Computed values

compound  case  functional  remark  log10 of the rate per molecule in s⁻¹ at a co-reactant partial pressure of 100 Pa and 200 °C  log10 of the rate per molecule in s⁻¹ at a co-reactant partial pressure of 100 Pa and 300 °C  log10 of the rate per molecule in s⁻¹ at a co-reactant partial pressure of 100 Pa and 400 °C
gas-phase reaction Cu(Me-amd)2 + H2O → Cu(OH)(Me-amd) + HMe-amd  Me-amd: N,N'-dimethylacetamidinato  transition-state theory on ωB97M(2)//PBE0-D3(BJ)  not checked against measurements; the saddle lies below the separated products; the reactants first form a complex; the barrier from the reactants' complex may be much higher  1.8  1.9  2.0
gas-phase reaction CoCp(chd) + NH3 → Co(NH2)(chd) + CpH  chd: 1,3-cyclohexadiene  transition-state theory on ωB97M-V//PBE0-D3(BJ)  not checked against measurements; spin-contaminated; the products need a change of spin; the barrier from the reactants' complex may be much higher  -19.1  -15.3  -12.6
the gas-phase reaction SnEt4 + HF → SnEt3F + C2H6  -  transition-state theory on ωB97M(2)//PBE0-D3(BJ)  not checked against measurements; the barrier from the reactants' complex may be much higher  -6.9  -5.1  -3.9
gas-phase reaction SiH2I2 + HF → SiHFI2 + H2  -  transition-state theory on r²SCAN-D4//PBE0-D3(BJ)  not checked against measurements; the barrier from the reactants' complex may be much higher  -9.0  -6.8  -5.3
the gas-phase reaction SiMe3(NMe2) + H2O → SiMe3(OH) + HNMe2  -  transition-state theory on ωB97M(2)//PBE0-D3(BJ)  not checked against measurements; the barrier from the reactants' complex may be much higher  -7.4  -5.8  -4.6
gas-phase reaction Ta(NtBu)(NEt2)3 + H2O → Ta(NtBu)(NEt2)2(OH) + HNEt2  -  transition-state theory on ωB97M(2)//PBE0-D3(BJ)  not checked against measurements; the reactants first form a complex; the barrier from the reactants' complex may be much higher  1.8  1.8  1.8
gas-phase reaction Sn(tBu)(NMe2)3 + H2O → Sn(NMe2)3(OH) + isobutane  -  transition-state theory on ωB97M-V//PBE0-D3(BJ)  not checked against measurements; the barrier from the reactants' complex may be much higher  -15.1  -12.1  -9.9
gas-phase reaction Ge(OEt)4 + HF → GeF(OEt)3 + EtOH  -  transition-state theory on ωB97M(2)//PBE0-D3(BJ)  not checked against measurements; the barrier from the reactants' complex may be much higher  -0.3  0.2  0.6